Formula, Space group, System, Theory, Remark, Work function Φ [eV]
(001)-oriented beta-LiSn surface, "I41/amd, No. 141", 10.7 Å film, optB88-vdW, -, 3.67
SrCa4Mg intermetallic, -, "(110) surface slab, about 8 Å thick (on the ordered crystal's own axes), with La for the outermost Ca", HSE06, -, 2.82
Sc3Zr2Co2 intermetallic, -, "(001) surface slab, about 15 Å thick (on the ordered crystal's own axes), with Lu for the outermost Sc", HSE06, -, 2.64
CdCoOS, -, "(100) surface slab, about 11 Å thick (on the ordered crystal's own axes), with Ca for the outermost Cd", r²SCAN, "doubtful: the cells may differ in a second way, such as a distortion that only some of them made, so their differences needn't come from the stated change", 4.35